First-principles data

| Crystal | Space group | System | Functional | Result |
|---|---|---|---|---|
| orthorhombic Ir2Co3PtAl2 | Pmmm, orthorhombic | +1% (001) biaxial strain, out-of-plane dimension fixed | r2SCAN | ⟨dNN⟩ 2.625 Å; shortest Ir nearest-neighbour distance 2.606 Å; maximum first-shell Ir–neighbour separation r_max 2.751 Å |
| cubic ErPdAs | F-43m, cubic | constrained to the ErPdSb lattice | PBEsol | ⟨dNN⟩ 2.820 Å; average distance from the As site to its 4 nearest neighbors 2.820 Å |
| tetragonal Fe6InGe | P4/mmm, tetragonal | constrained to the Fe6AlGe lattice | r2SCAN | ⟨dNN⟩ 2.537 Å; average distance from the In site to its 12 nearest neighbors 2.620 Å |
| orthorhombic CCl2F3I | Cmce, orthorhombic | under uniaxial strain of +2.4% in the [001] direction, other dimensions fixed | r2SCAN+D3(BJ) | ⟨dNN⟩ 1.783 Å; shortest F nearest-neighbour distance 1.310 Å; maximum first-shell F–neighbour separation r_max 1.317 Å |
| Ni2GeSi | Pmc21 | +1.6% uniaxial strain along [100], other dimensions held | r2SCAN | ⟨dNN⟩ 2.299 Å; shortest Ni nearest-neighbour distance 2.275 Å; maximum first-shell Ni–neighbour separation r_max 2.772 Å |
| orthorhombic SnClI | Pnma, orthorhombic | under uniaxial strain of +1% in the [010] direction, other dimensions fixed | r2SCAN+rVV10 | ⟨dNN⟩ 2.770 Å; shortest Sn nearest-neighbour distance 2.613 Å; maximum first-shell Sn–neighbour separation r_max 3.082 Å |
| tetragonal BaMgPH | P4/nmm, tetragonal | constrained to the BaMgAsH lattice | HSE06 | ⟨dNN⟩ 2.656 Å; average distance from the P site to its 4 nearest neighbors 2.624 Å |
| tetragonal CsRbPb2Br6 | P4/mmm, tetragonal | +2.4% shear, axes [110] and [001] | HSE06 | ⟨dNN⟩ 3.212 Å; shortest Cs nearest-neighbour distance 4.185 Å; maximum first-shell Cs–neighbour separation r_max 4.264 Å |
| U2TlSe6 | Immm | +3.6% biaxial strain in the (001) plane, other dimensions held | PBEsol | ⟨dNN⟩ 2.900 Å; shortest U nearest-neighbour distance 2.851 Å; maximum first-shell U–neighbour separation r_max 2.996 Å |
| monoclinic B6P5As | Cm, monoclinic | +3.38% shear, axes [001] and [010] | r2SCAN | ⟨dNN⟩ 1.957 Å; shortest B nearest-neighbour distance 1.936 Å; maximum first-shell B–neighbour separation r_max 2.055 Å |
| trigonal RuCo2NiGe2 | P3m1, trigonal | constrained to the RuCo2NiSi2 lattice | PBEsol | ⟨dNN⟩ 2.360 Å; average distance from the Ge site to its 14 nearest neighbors 2.602 Å |
| BaGe2Te3 | P-3m1 | on the lattice of BaSn2Te3 | HSE06 | ⟨dNN⟩ 3.242 Å; average distance from the Ge site to its 6 nearest neighbors 3.181 Å |
| tetragonal Sr2FeO4 | I4/mmm, tetragonal | collinear uudd ordering | PBEsol | ⟨dNN⟩ 2.071 Å |
| monoclinic WTiSn2Se8 | C2/m, monoclinic | constrained to the WTiSn2S8 lattice | r2SCAN | ⟨dNN⟩ 2.552 Å; average distance from the Se site to its 3 nearest neighbors 2.607 Å |
| NiAgPd2Au2 | P3m1 | on the lattice of NiAgPd2In2 | PBEsol | ⟨dNN⟩ 2.701 Å; average distance from the Au site to its 14 nearest neighbors 2.931 Å |
| orthorhombic MoPtGa | Cmmm, orthorhombic | constrained to the MoPtAl lattice | r2SCAN | ⟨dNN⟩ 2.598 Å; average distance from the Ga site to its 12 nearest neighbors 2.788 Å |